First-principles data

At the r2SCAN on HSE06 geometries level, interstitial N next to interstitial O in 4H-SiC (P63mc) (4H polytype, charge +2, spin 1/2, about Cs symmetry, nucleus: C with 4 Si at 1.77 to 1.91 Å, 2.78 Å from the atom with the most spin, mean of 2 alike) (remark: in a test radical the isotropic part was over 25% off the all-electron value) shows an isotropic ¹³C hyperfine coupling a of 18.7 MHz and an axial ¹³C hyperfine coupling b (A∥ = a + 2b) of 3.02 MHz.